monoclinic ordered Si0.5Ge0.5 (space group Pm, No. 6), In_Si center (next to 4 Ge), sublattice concentration 1/16 by GGA-PBE => a-axis lattice constant 6.583 Å, cell length b 3.949 Å, c 6.902 Å, doped-site bond distance d_avg, averaged over the 4 nearest neighbours 2.594 Å, ΔV/V (per-atom volumes) 1.706 %
trigonal YSc2N3 (space group P-3m1, No. 164) by DFT-LDA => a-axis lattice constant 3.230 Å, c 7.914 Å
MoTe2 (molybdenum(IV) telluride), 2D form by GGA-PBEsol => a-axis lattice constant 3.485 Å, thickness d from the bottommost to the topmost atom 3.604 Å
rhombohedral YSc6N7 (space group R-3m, No. 166), O_N center (site 4 of 4), dopant: O, 14.3% by r²SCAN => a-axis lattice constant 3.225 Å, c 55.31 Å, doped-site bond distance d_avg, averaged over the 6 nearest neighbours 2.312 Å, ΔV/V (per-atom volumes) -0.410 %
orthorhombic ordered Mg0.8Zn0.2O (space group Immm, No. 71), N_O center (site 1 of 3), sublattice concentration 1/25 by GGA-PBEsol => a-axis lattice constant 2.984 Å, cell length b 4.235 Å, c 14.97 Å, doped-site bond distance d_avg, averaged over the 6 nearest neighbours 2.112 Å, ΔV/V (per-atom volumes) 0.304 %
CuAu-ordered GaAs0.5Sb0.5, Sn_Sb center, dopant: Sn, 12.5% by GGA-PBEsol => a-axis lattice constant 4.162 Å, c 5.901 Å, doped-site bond distance d_avg, averaged over the 4 nearest neighbours 2.577 Å, ΔV/V (per-atom volumes) -0.075 %
tetragonal Cu3Ag (space group P4/mmm, No. 123), Au_Cu center (site 1 of 2), doped with 16.7% gold and biaxially strained by -2% in the (001) plane by GGA-PBEsol => a-axis lattice constant 3.632 Å, c 4.019 Å, doped-site bond distance d_avg, averaged over the 12 nearest neighbours 2.662 Å, ΔV/V (per-atom volumes) 5.651 %
Sb4Se3Te3 (space group C2/m) by GGA-PBEsol => a-axis lattice constant 19.54 Å, cell length b 4.146 Å, c 7.184 Å, volumetric mass density 6.356 g/cm3, mean nearest-neighbour distance 2.886 Å, β angle of the conventional unit cell 96.58 deg
YVSi2S2 (space group P4mm) by GGA-PBEsol => a-axis lattice constant 3.495 Å, c 7.958 Å, volumetric mass density 4.444 g/cm3, mean nearest-neighbour distance 2.548 Å, mean bond length at the Y site for 9-fold coordination 2.838 Å
rhombohedral ordered CdS0.5Se0.5 (space group R-3m, No. 166), As_S center, sublattice concentration 1/7 by GGA-PBEsol => a-axis lattice constant 3.926 Å, c 19.07 Å, doped-site bond distance d_avg, averaged over the 6 nearest neighbours 2.750 Å, ΔV/V (per-atom volumes) 0.799 %
triclinic Ca2Be4As3P (space group P1, No. 1), Te_As center (site 2 of 3), sublattice concentration 1/15 by r²SCAN => a-axis lattice constant 3.858 Å, cell length b 6.685 Å, c 7.770 Å, doped-site bond distance d_avg, averaged over the 4 nearest neighbours 2.556 Å, ΔV/V (per-atom volumes) 1.150 %
triclinic PbSnSe2 (space group P1, No. 1) by GGA-PBEsol => a-axis lattice constant 4.249 Å, cell length b 7.365 Å, c 11.25 Å